According to DFT-PBEsol, Sn2GeSi3N8 (Pm) (-3% biaxial strain in the (001) plane) (remark: doubtful) has a hole effective mass (harmonic mean over directions) of 3.219 m0.
According to rev-vdW-DF2, WMoS2Te2 (P-6m2) (-1% biaxial strain in the (10-10) plane) has a cell length c of 13.07 Å, a mass per unit volume of 7.891 g/cm3, an average distance from each atom to its closest neighbor of 2.577 Å, a shortest W–neighbor distance in the first coordination shell of 2.710 Å, a longest W bond length in the first coordination shell of 2.717 Å and a lattice strain Δd/d0 of the (10-10) planes of 0.611 %.